First-principles data

rev-vdW-DF2 predicts that the reaction CuCl* → Cu* + Cl* on Al-terminated θ-CuAl2(001) precovered with 19.2 H per nm² (1.46 nm² cell) (remark: this method puts whole depositions too far uphill; the surface itself rearranges) has a reaction energy (each species adsorbed separately) of -0.02 eV.